According to HSE06, Bi6SeO12 (#148) has a computed lowest direct bandgap of 3.25 eV and a computed E_g (with SOC) of 2.87 eV.
According to HSE06, gallium vanadate (#2) has a computed lowest direct bandgap of 4.78 eV.
According to HSE06, ordered Sr0.5Ca0.5O2 (#12) has a computed lowest direct bandgap of 4.52 eV.
According to HSE06, SiTe2O8 (#13) has a computed lowest direct bandgap of 3.24 eV, a computed E_g (with SOC) of 3.25 eV, a mass density of 4.81 g/cm³ and an energy relative to competing phases of 31 meV/atom.
At the HSE06 level, Rb3LiAg2Si3Te9 (#198) shows a computed lowest direct bandgap of 2.24 eV.
At the HSEsol level, AgAu4I3Br2 (C2221) shows a computed lowest direct bandgap of 2.82 eV, a computed E_g (with SOC) of 2.57 eV, a mass density of 7.45 g/cm³ and an energy relative to competing phases of 23 meV/atom.
At the HSE06 level, chalcopyrite BeSnAs2 (I-42d) shows a computed lowest direct bandgap of 1.53 eV, a computed E_g (with SOC) of 1.21 eV, a mass density of 5.22 g/cm³ and an energy relative to competing phases of -63 meV/atom.
According to HSE06, Dy9S8F11 (P63/mmc) (remark: 4f levels left out) has a computed lowest direct bandgap of 3.31 eV.
At the HSE06 level, magnesium zirconate (#161) shows a computed lowest direct bandgap of 6.46 eV.
According to HSE06, Sn(NH3)BrCl (Cm) has a computed lowest direct bandgap of 3.51 eV.
At the HSE06 level, ordered Mg0.5Cd0.5SnP2 (#82) shows a computed lowest direct bandgap of 1.72 eV.
At the HSE06 level, Cs2Hg2ZnSiSe6 (#15) shows a computed lowest direct bandgap of 2.10 eV.
At the HSE06 level, Be4SiC3 (#115) shows a computed lowest direct bandgap of 1.30 eV.
At the HSE06 level, thallium hexafluorophosphate (#194) shows a computed lowest direct bandgap of 7.47 eV and a computed E_g (with SOC) of 6.74 eV.
At the HSE06 level, CaLa2Ga4As4O2 (#164) shows a computed lowest direct bandgap of 1.10 eV, a mass density of 5.45 g/cm³ and an energy relative to competing phases of -22 meV/atom.
According to HSE06, SrLa2Se2S2 (#43) has a computed lowest direct bandgap of 2.70 eV, a mass density of 5.41 g/cm³ and an energy relative to competing phases of 18 meV/atom.
At the HSE06 level, Mg2SnSe4 (Pnma) shows a computed lowest direct bandgap of 2.37 eV.
According to r2SCANh, NaCdBSe3 (#2) has a computed lowest direct bandgap of 2.86 eV, a computed E_g (with SOC) of 2.71 eV, a mass density of 4.28 g/cm³ and an energy relative to competing phases of 91 meV/atom.
At the HSEsol level, Cd2TiSnO6 (P21/c) shows a computed lowest direct bandgap of 3.97 eV, a mass density of 7.23 g/cm³ and an energy relative to competing phases of 30 meV/atom.
At the HSE06 level, mercurous molybdate (#13) shows a computed lowest direct bandgap of 3.20 eV and a computed E_g (with SOC) of 2.62 eV.
At the HSE06 level, MgCdZnAs2 (#142) shows a computed lowest direct bandgap of 1.10 eV.
At the HSE06 level, VBO4 (#20) shows a computed lowest direct bandgap of 4.46 eV.
According to r2SCAN, Mg2ZnN2 (#139) has a computed lowest direct bandgap of 2.61 eV.
According to HSE06, Mg3VS4 (#194) has a computed lowest direct bandgap of 2.86 eV.